Calculated properties

Compound  Space group  Functional  Remark  Mixing energy relative to Al2Se5 and Al2Te5 in the I4/m structure [meV/atom]
tetragonal Al2TeSe4  I4/m  r2SCANh  doubtful: it includes the strain energy of another functional's geometry  -120.1